At the r²SCAN level, Rh2As (space group Fm-3m) shows a volume per atom of 15.4 Å^3/atom.
At the r²SCAN level, PaOs2 (space group C2221) (no spin) shows a calculated band gap of 0.00 eV.
At the r²SCAN+U level, InV7O18 (space group P1) shows a density ρ of 2.38 g/cm^3 and a formation energy ΔEcp relative to the most competing phases of 28 meV/atom.
According to r²SCAN, CsIO3 (space group Pmn21) has a r2SCAN-calculated ε_inf of 3.19.